At the DFT-PBEsol level, Ti₂W₂Al₂C₅ [No. 187] shows a crystallographic density Dx of 8.13 g/cm3 and a Fermi-level density of states of 0.13 per eV per atom.